DFT results

With GGA-PBEsol, we obtain for GaAl2As3 (P3m1, no. 156) a lowest zone-center optical phonon frequency (negative if imaginary) of 60.40 cm^-1.